Formula & Symmetry & Theory & Density of states within about 0.4 eV of the Fermi level [states/eV per atom] \\
\hline
rhombohedral SrPtAl$_2$ & #166 & GGA-PBEsol & 0.606 \\